Computed values

Compound, Space group, Case, Functional, Remark, Isotropic ⁶⁹Ga hyperfine coupling a [MHz], Axial ⁶⁹Ga hyperfine coupling b (A∥ = a + 2b) [MHz]
wurtzite GaN, P63mc, "Fe on Ga's site next to P on N's site, charge +1, spin 2, about C3v symmetry, nucleus: Ga with 4 N at 1.94 to 1.99 Å, 4.76 Å from the atom with the most spin", DD-PBE0 on HSE06 geometries, may be spin-contaminated; the isotropic part lacks core polarization, 0.70, 0.44